Computed values

| Compound | Space group | Theory | Volume [Å³ per atom] |
|---|---|---|---|
| Ti₃CuO | Cmcm | r²SCAN+rVV10 | 13 |
| LaAuZn₃ | Cmcm | r2SCAN meta-GGA | 20 |